{"formula": "AgCd2InSe4", "sg": "P-42c", "xc": "r2SCAN+rVV10", "formation energy from the elements [eV atom⁻¹]": -0.6}
{"formula": "HgSi2H6", "sg": "P21/c", "xc": "r2SCAN+D4", "total magnetic moment per atom [μB per atom]": 0.0}
{"formula": "C7H4NCl", "sg": "Pmm2", "xc": "r2SCAN+D4", "ρ_calc [g cm⁻³]": 0.93}
{"formula": "cobalt manganese oxide Co3MnO4", "sg": "Pmn21", "case": "element: Co", "xc": "PBEsol+U+V (U and V by linear response)", "maximum local magnetic moment (PBEsol+U+V) [Bohr magnetons]": 4.01}
{"formula": "Ca2TiGeO6", "sg": "R-3", "xc": "PBEsol, harmonic", "minimum PBEsol ω_opt at Γ (< 0 if imaginary) [cm-1]": 21, "ω_max(Γ) (PBEsol, no NAC) [cm-1]": 812, "lowest cell-doubling zone-boundary phonon frequency from PBEsol (imaginary frequencies given as negative) [cm-1]": 71, "largest imaginary phonon frequency from PBEsol (shown as negative, 0 if none) [cm-1]": 0, "upper edge of the PBEsol phonon spectrum [cm-1]": 812, "PBEsol mean phonon frequency ⟨ω⟩ [cm-1]": 346}
{"formula": "chromium iron gallium germanide CrFe2GaGe2", "sg": "Cmmm", "xc": "r2SCAN meta-GGA", "volume per atom [Å³/atom]": 15}
{"formula": "Ta-Zn-Ga compound TaZnGa", "sg": "P4122", "xc": "r2SCAN meta-GGA", "bulk modulus [GPa]": 173}
{"formula": "Tl4TeO5", "sg": "P-1", "xc": "r2SCAN+rVV10", "ρ_calc [g cm⁻³]": 9.44, "ΔE vs. competing phases [meV/atom]": 13, "cohesive energy (E_coh) [eV atom⁻¹]": 3.59}